DFT results

RPBE//rev-vdW-DF2 gives N2H4(ad) on a Ru(0001) slab preloaded with 1.9 acac ligands per nm² (1.59 nm² cell, acac: acetylacetonate) (remark: the same calculation in rev-vdW-DF2 missed its lab check on clean surfaces; the clean surface's cell may differ in width) a change in E_ads with respect to the pristine surface (positive = less strongly bound) of -0.37 eV.